## rutile GeO2 (space group P42/mnm), Ir_Ge center, minimum-energy configuration at every charge state
DFT-HSE06 results
remark: not checked against measurements
formation energy relative to the unstrained crystal at -1.5% hydrostatic volume strain, charge -1, Fermi energy at the valence band edge: 156 meV
formation energy relative to the unstrained crystal at +1.5% hydrostatic volume strain, charge -1, Fermi energy at the valence band edge: -145 meV
change in defect formation energy at -2% biaxial strain in the (001) plane for charge state -1, with the Fermi level at the VBM: 212 meV
change in defect formation energy at +2% biaxial strain in the (001) plane for charge state -1, with the Fermi level at the VBM: -107 meV
formation energy change ΔE_form at the VBM for defect charge -1 (uniaxial stress ∥ [100], -1% strain): 26 meV
formation energy change ΔE_form at the VBM for defect charge -1 (uniaxial stress ∥ [100], +1% strain): -18 meV

## gaseous tfac, name: the neutral radical of the trifluoroacetylacetonato ligand
binary-encounter-Bethe (BEB) theory on G0W0 levels//ωB97X-D3(BJ) results
remark: not checked against measurements
total electron impact ionisation cross-section at 12 eV: 0.147 Å²
total electron impact ionisation cross-section at 15 eV: 0.771 Å²
total electron impact ionisation cross-section at 20 eV: 3.17 Å²
total electron impact ionisation cross-section at 30 eV: 8.11 Å²
total electron impact ionisation cross-section at 50 eV: 13.3 Å²
total electron impact ionisation cross-section at 70 eV: 15.3 Å²

## reaction HI* → H* + I* on Ru(0001) precovered with 1.3 hfac per nm², 1.59 nm² cell, hfac: hexafluoroacetylacetonate
r2SCAN+rVV10//rev-vdW-DF2 results
remark: the same calculation in rev-vdW-DF2 missed its lab check on clean surfaces' barriers; any barrier to entering the layer is left out; the saddle is mainly another motion than the bond's breaking
energy of the activated complex relative to the reactant in the gas phase: -1.08 eV

## AlCu3 (space group Pmmn), suspended (001)-oriented film, 0.45 nm in thickness,, a shorter than b, 4 atomic layers, Al/Cu-terminated on both faces, cut 0.77 Å above the next Cu layer
RPBE on rescaled r2SCAN geometries results
remark: this method missed its lab check on elements' work functions
work function: 4.45 eV

## amorphous 2:1:2 indium-gallium-zinc oxide, Ga atom (with a share of the trapped electrons; neighbours O at 1.86, 1.89 and 1.94 Å; nearest metal In at 2.69 Å; 1.48 Å from the defect) at an O vacancy with one H 3.2 Å away (charge -1; as H on metal; the missing O was bonded to 1 In, 1 Ga and 2 Zn; the metals nearest to the vacant site are Ga at 1.5 Å, In at 1.9 Å, Zn at 2.2 Å, In at 3.0 Å and In at 3.6 Å)
r2SCAN ΔSCF results
remark: not checked against measurements; a learned potential made the glass; metals trap two of the electrons, and in HSE06 such forms are almost never as stable as charge +1; without the cell's charged background, about 0.2 eV higher per unit of positive charge
Ga 2p BE shift vs. mean Ga BE of the defect-free film: -0.47 eV

## zinc-blende GaP (space group F-43m), Rh on Ga's site, net spin 2 μB at charge 0 and 3 μB at charge -1, in a metastable form at charge 0
DFT-HSE06 results
remark: such values missed their lab check
full width at half maximum of the emission band at 0 K for electron capture at charge 0: 0.16 eV
PL FWHM (0 K, hole capture, initial charge -1): 0.15 eV

## (10-10) face of beta-Si3N4 carrying 4.5 NH2 and 4.5 NH groups per square nanometer, etch step (*N)3Si(NH2) + HF(g) + H2O(g) → (*N)3SiF + H2O(g) + NH3(g) (HF replacing NH2, with H2O as the proton's relay), in-plane cell area of 1.32 nm²
HSE06-D3(BJ)//r2SCAN+rVV10 with a CCSD(T) cluster correction results
remark: not checked against measurements; a proton is already shared or passed in the adsorbed state
E(slab with both reactants co-adsorbed) − E(slab) − ΣE(isolated molecules): -1.52 eV

## N2OSi2 (space group Cmc21), Au_i center, at the energy minimum of the migration path
DFT-PBEsol results
remark: not checked against measurements
relaxation volume in charge state +1 with the Fermi level at the valence band maximum: -0.9 Å^3
ΔV_rel (q = +1, EF = EC): 9.5 Å^3

## bare, unpassivated (001) surface of the monoclinic polymorph of HfO2, F atom (in F4Mo; bonded to Mo; F-Mo 1.80 Å) of reacted MoF6 (split into F4Mo (on Hf and O) and 2 × F (on Hf)), areal coverage of 0.95 per square nanometer
HSE06 ΔSCF on r2SCAN+rVV10 geometries results
remark: its lab check passed, but had no case like this; the surface is metastable, as it has a lower form; other products may be lower; less sure, as electrons probably drifted into a level that the hole pulls down
F 1s core-level binding energy (CLBE, from the surface's pre-adsorption vacuum level, aligned to one measured peak): 691.85 eV

## CoSi2 (space group Fm-3m), decohesion at a (111) layer of phosphorus atoms substituting for silicon, fluorite lattice, P sheet at 2.05 per nm² = 1 per 4 2D primitive cells, neutral cell, interplanar spacing at the cut 1.53 Å, Si termination on both cleaved faces
r2SCAN+rVV10 on r2SCAN geometries results
remark: not checked against measurements
change in relaxed work of separation per P atom (bulk-to-surface segregation energy, negative if embrittling): -0.81 eV
relaxed (W_sep − W_sep,pure)/W_sep,pure: -6.9 %
ideal work of separation to form two relaxed surfaces: 3.58 J m⁻²

## GaN, (Li_i + Mn_Ga) complex, minimum-energy configuration at every charge state
DFT-HSE06 results
remark: not checked against measurements
(1+/0) thermodynamic transition level above the valence band edge: 1.14 eV
pressure coefficient of ε(+1/0) − EV: 13 meV/GPa
pressure dependence of the (+1/0) level depth below EC, d(EC − ET)/dP: 25 meV/GPa

## oxidation of the Si-Si bond in the silicon cluster model Si(OH)3-Si(SiH3)3 by H2O2 in aqueous solution, stepwise oxidation mechanism, 3 additional explicit waters, etchant concentration 1 mol/L
ωB97M-V/SMD//B3LYP-D4 results
remark: this method missed its lab check
G_rel of the reactant complex (RC) at 25 °C, with the infinitely separated reactants set to zero: 16.8 kJ mol⁻¹
G_rel of the intermediate (adduct, 25 °C, separated reactants as reference): 78.1 kJ mol⁻¹
free energy of the second transition state (formation of the Si-O bond, cleavage of the Si-Si and O-O bonds and 2 hydrogen transfers) with respect to the isolated reactants at 25 °C: 93.2 kJ mol⁻¹
ΔG(separated reactants → product complex) at 25 °C: -501.4 kJ mol⁻¹

## amorphous-phase In2O3, O atom (neighbours In at 2.13 Å (which has 5 O), In at 2.15 Å (6 O), In at 2.25 Å (5 O), In at 2.35 Å (6 O); 2.44 Å from the defect) at an O vacancy holding one H (charge +1; as H on metal; the missing O was bonded to 4 In; nearest metals In at 2.3 Å, In at 2.4 Å, In at 2.5 Å, In at 2.6 Å and In at 3.5 Å)
HSE06 on r2SCAN geometries results
remark: such values missed their lab check; a learned potential made the glass
oxygen-17 quadrupolar coupling C_Q: 2.81 MHz
η (EFG): 0.53

## the product complex of the gas-phase ligand exchange Ni(CH2CHCH2)Cp + SiH(CH3)3 → NiHCp + Si(CH2CHCH2)(CH3)3, singlet
PW6B95-D3(BJ)//ωB97X-D3(BJ) results
remark: not checked against measurements
enthalpy minus the summed enthalpies of the isolated reactants, all at 298 K: -8.1 kJ mol⁻¹

## clean GaAs(001)-β2(2×4), neutral B atom on Ga's site, 2.55 nm² cell
ωB97M-V//r2SCAN+rVV10 results
remark: r2SCAN+rVV10 missed its lab check
ΔE_seg(6→2, 4-fold site), negative = favourable: 0.17 eV
E_seg, 6th → 2nd atomic layer (3-fold site), negative if favorable: -0.04 eV
fourth-layer segregation energy, referenced to the sixth layer, negative if favourable: -0.08 eV

## LaF3 (0001), ligand transfer F* + Zn(C2H5)2 → C2H5* + ZnF(C2H5), which hands C2H5 to a top La atom (originally bonded to 9 F), cell area 1.33 nm²
HSE06-D3(BJ)//r2SCAN+rVV10 results
remark: not checked against measurements
adsorption energy before reaction (negative if bound): -0.84 eV
net reaction energy including product desorption, relative to the separated reactants: 1.71 eV
final-state energy before desorption, relative to the separated reactants: 0.68 eV
reaction energy of the product desorption step: 1.03 eV

## AlAs8Ga7 (space group F-43m), Ba_Al center, ordered alloy, at the chemical-potential limit that minimizes the defect formation energy, μ_Ba = -2.64 eV and μ_Al = -1.1 eV referenced to the elements
r2SCAN with HSE06 band edges results
remark: not converged with the cell's size; not checked against measurements
defect formation energy of the +1 charge state for EF at the valence band edge: 3.33 eV
defect formation energy of the -1 charge state for EF at the valence band edge: 4.39 eV

## diamond cubic Si (space group Fd-3m), S on Si's site next to S on Si's site, charge +1, spin 1/2, about D3d symmetry, nucleus: Si with 4 Si at 2.35 to 2.37 Å, 5.91 Å from the atom with the most spin, mean of 12 alike
r2SCAN on HSE06 geometries results
remark: probably depends on the cell's size; sensitive to the k-mesh
spin-up minus spin-down electron count in the atom's Voronoi cell: 0.006 electrons

## zircon-type HfO4Si, Ti_Hf center, charge -1, spin 1/2, about D2d symmetry, nucleus: O with 1 Si at 1.61 Å, 1 Hf at 2.08 Å and 1 Ti at 2.27 Å, 2.27 Å from the atom with the most spin, mean of 4 alike
DFT-HSE06 results
oxygen-17 hyperfine interaction tensor eigenvalue closest to zero: 1.08 MHz
principal component of A(¹⁷O) with the second-largest magnitude: 1.90 MHz
largest-magnitude principal value of the ¹⁷O hyperfine tensor: 2.68 MHz
core correction A1c to the ¹⁷O Fermi-contact hyperfine coupling: -0.64 MHz

## β-ZrF4(100) slab, reaction Zr(CH3COO)3* + F* + CH3COOH(g) → Zr(CH3COO)4* + HF(g) at a top Zr atom (originally bonded to 6 F), cell area 1.54 nm²
r2SCAN+rVV10 results
remark: not checked against measurements; a state may be metastable
reaction energy of the ligand's uptake: 0.81 eV

## solid FeRu2(CO)12, molecular crystal, space group Aea2, 4 formula units per primitive cell
rev-vdW-DF2 results
remark: this method missed its lab check on differences between like compounds
zero-point energy difference (gas − solid): -4.1 kJ mol⁻¹

## an N dangling bond (backed by two Si) with Se in place of the N near the interface of Si3N4 on the polar faces of GaN, 5.4 Å into the amorphous Si3N4 from interface 1, the Ga face, (0001), of GaN against Si3N4
DFT-HSE06 results
remark: one site in one model; this method missed its lab check
isotropic part of the 77Se hyperfine tensor at the atom with the largest spin, charge state +1: 203.9 MHz

## amorphous-phase Ga2O3, Ga atom (neighbours O at 1.81, 1.87, 1.88 and 1.93 Å; nearest metal Ga at 2.99 Å; 4.33 Å from the defect) at an O vacancy holding one H (charge 0; as H on metal; the missing O was bonded to 3 Ga; nearest metals Ga at 1.5 Å, Ga at 1.7 Å, Ga at 2.7 Å, Ga at 2.8 Å and Ga at 3.4 Å)
LAK on r2SCAN geometries results
remark: not checked against measurements; a learned potential made the glass; the isotropic part lacks core polarization; this form is never the stable one in HSE06
a_iso for ⁶⁹Ga: 86.0 MHz
principal hyperfine parameter Aii(⁶⁹Ga), smallest by absolute value: 82.0 MHz
⁶⁹Ga hyperfine principal value (intermediate in magnitude): 82.0 MHz
⁶⁹Ga hyperfine coupling Azz (largest-magnitude principal value): 92.0 MHz

## clean InP (110), reaction GeH4(g) → GeH3* + H* (dissociative adsorption; GeH3 goes to the In atom and H to the P atom) at two bonded surface atoms (bare In and bare P), surface supercell of 1.47 nm²
transition-state theory on r2SCAN+rVV10 results
remark: this method missed its lab check on barriers
log10 r (r in s⁻¹ per free site), from the gas phase at 1 Torr and 400 °C: -3.1
log10 r (r in s⁻¹ per free site), from the gas phase at 1 Torr and 550 °C: -1.8
log10 r (r in s⁻¹ per free site), from the gas phase at 1 Torr and 700 °C: -0.8
lg(k/s⁻¹), adsorbed state → TS, at 400 °C: 3.7
lg(k/s⁻¹), adsorbed state → TS, at 550 °C: 5.3
lg(k/s⁻¹), adsorbed state → TS, at 700 °C: 6.5